BH2N(C(CH3)(NCH(CH3)2))(CH(CH3)2)* → BHN(C(CH3)(NCH(CH3)2))(CH(CH3)2)* + H* on Co(0001) was studied in rev-vdW-DF2 (remark: this method missed its lab check), where its E_TS − E_IS, with the adsorbed reactant as initial state equals 0.40 eV and its transition-state energy relative to the gas-phase reactant equals -1.89 eV.
Rh(PF3)4* → Rh(PF3)3* + PF3* on Rh(111) was studied in RPBE//rev-vdW-DF2, where its E_TS − E_IS, with the adsorbed reactant as initial state equals 0.06 eV.
the reaction Al(Me-amd)(CH3)2* → Al(CH3)2* + Me-amd* on Cu(111) (Me-amd: N,N'-dimethylacetamidinate) was studied in r2SCAN+rVV10//rev-vdW-DF2 (remark: the same calculation in rev-vdW-DF2 missed its lab check; the top lies below the separated reactants or products), where its E_TS − E_IS, with the adsorbed reactant as initial state equals 0.57 eV and its transition-state energy relative to the gas-phase reactant equals -0.82 eV.
Within RPBE//rev-vdW-DF2, the reaction MoO2Cl* → MoOCl* + O* on Mo(110) is found to have an E_TS − E_IS, with the adsorbed reactant as initial state of 0.32 eV.
the reaction CH3N* → CH3* + N* on Ni-terminated δ-Ni2Si(100) (axes b < a < c) was studied in rev-vdW-DF2 (remark: this method missed its lab check), where its E_TS − E_IS, with the adsorbed reactant as initial state equals 1.42 eV.
Within rev-vdW-DF2, the reaction cyclo[C(CH2CH3)CH2CH2CHCH]* → EtCpH* + H* on Ru/Si-terminated CsCl-type RuSi(110) (EtCpH: 1-ethylcyclopentadiene) (remark: this method missed its lab check) is found to have an E_TS − E_IS, with the adsorbed reactant as initial state of 0.76 eV.
Within optB88-vdW//rev-vdW-DF2, the elementary step C2H5* + * → C2H4* + H* on C54-TiSi2(111) with Si termination (remark: the same calculation in rev-vdW-DF2 missed its lab check) is found to have an E_TS − E_IS, with the adsorbed reactant as initial state of 1.39 eV.
the reaction SiO* → O* + Si* on Ni/Si-terminated NiSi(111) was studied in r2SCAN+rVV10//rev-vdW-DF2 (remark: the same calculation in rev-vdW-DF2 missed its lab check), where its E_TS − E_IS, with the adsorbed reactant as initial state equals 1.44 eV and its transition-state energy relative to the gas-phase reactant equals -2.40 eV.
conversion of adsorbed cyclo[CCCHCHCH] to adsorbed CCHCHCHC on IrAl(110) terminated by both Al and Ir was studied in r2SCAN+rVV10//rev-vdW-DF2 (remark: the same calculation in rev-vdW-DF2 missed its lab check; the barrier may be too low, as DFT didn't follow the whole path), where its E_TS − E_IS, with the adsorbed reactant as initial state equals 0.86 eV.
the loss of the I ligand (Al(acac)I* → Al(acac)* + I*) over Al/Rh-terminated RhAl(110) (acac: acetylacetonate) was studied in rev-vdW-DF2 (remark: this method missed its lab check; a pose with a barely broken bond is lower; an earlier saddle may be higher; the top lies below the separated reactants or products), where its E_TS − E_IS, with the adsorbed reactant as initial state equals -0.08 eV.
Within optB88-vdW//rev-vdW-DF2, CH2C(O)CHCO* → CH2C(CH)O* + CO* on Ru(0001) (remark: the same calculation in rev-vdW-DF2 missed its lab check) is found to have an E_TS − E_IS, with the adsorbed reactant as initial state of 0.96 eV.
Within optB88-vdW//rev-vdW-DF2, the decomposition of surface-bound Al(N(CH3)2)(Me-amd) to adsorbed Al(N(CH3)2) and adsorbed N,N'-dimethylacetamidinate on the Al/Sc-terminated (111) face of Al3Sc (Me-amd: N,N'-dimethylacetamidinate) (remark: the same calculation in rev-vdW-DF2 missed its lab check; DFT didn't follow the whole path) is found to have an E_TS − E_IS, with the adsorbed reactant as initial state of 0.97 eV.
the loss of one N(CH3)2 ligand from Al(N(CH3)2)2F* to form Al(N(CH3)2)F* and N(CH3)2* on aluminum-terminated Al3Ti(110) was studied in optB88-vdW//rev-vdW-DF2 (remark: the same calculation in rev-vdW-DF2 missed its lab check), where its E_TS − E_IS, with the adsorbed reactant as initial state equals 0.91 eV and its transition-state energy relative to the gas-phase reactant equals -1.94 eV.
Within rev-vdW-DF2, the reaction CH3CH2C* → CH3CHC* + H* on Al-terminated θ-CuAl2(001) (remark: this method missed its lab check; the surface itself rearranges) is found to have an E_TS − E_IS, with the adsorbed reactant as initial state of 1.15 eV.
Within rev-vdW-DF2, the reaction Mo((CH3)3CN)2* → Mo(CH3C(CH2)(CH3)N)((CH3)3CN)* + H* on Si-terminated tetragonal MoSi2(112) (remark: this method missed its lab check) is found to have an E_TS − E_IS, with the adsorbed reactant as initial state of 1.78 eV.
Within optB88-vdW//rev-vdW-DF2, the reaction TiNF3* → TiNF2* + F* on N/Ti-terminated TiN(100) (remark: the same calculation in rev-vdW-DF2 missed its lab check) is found to have an E_TS − E_IS, with the adsorbed reactant as initial state of 1.41 eV.